Calculated properties

| Compound | Symmetry | Functional | Result | observed |
|---|---|---|---|---|
| CaMg(AsO4)F | C2/c | DFT-r2SCAN | crystal density 3.80 g/cm³; E_compound − E_competing phases -30 meV atom⁻¹; E_coh 5.09 eV per atom | density 3.77 g/cm³ (tilasite, single crystal) |
| Li4Hf3S8 | No. 166 | r2SCAN+rVV10 | crystal density 4.93 g/cm³; E_compound − E_competing phases 76 meV atom⁻¹; E_coh 5.10 eV per atom | - |
| Y6Ni2Pt | No. 189 | DFT-r2SCAN | crystal density 6.47 g/cm³; E_compound − E_competing phases 59 meV atom⁻¹; E_coh 4.86 eV per atom; total DOS at the Fermi energy 1.01 per eV per atom | - |
| Rh2Cd2B | Cmcm | DFT-r2SCAN | crystal density 10.15 g/cm³; E_compound − E_competing phases -22 meV atom⁻¹; E_coh 4.17 eV per atom; total DOS at the Fermi energy 0.32 per eV per atom | - |
| SrAg2Au | I4/mmm | DFT-r2SCAN | crystal density 9.43 g/cm³; E_compound − E_competing phases 194 meV atom⁻¹; E_coh 2.98 eV per atom; total DOS at the Fermi energy 0.36 per eV per atom | - |
| Cu6AuGe | No. 187 | DFT-r2SCAN | crystal density 10.61 g/cm³; E_compound − E_competing phases 13 meV atom⁻¹; E_coh 3.84 eV per atom; total DOS at the Fermi energy 0.30 per eV per atom | - |
| HfAu | No. 129 | DFT-r2SCAN | crystal density 16.17 g/cm³; E_coh 5.48 eV per atom; total DOS at the Fermi energy 0.467 per eV per atom | - |
| Dy2(CN2)NCl | No. 65 | r2SCAN+rVV10 | crystal density 6.42 g/cm³; E_compound − E_competing phases -17 meV atom⁻¹ | - |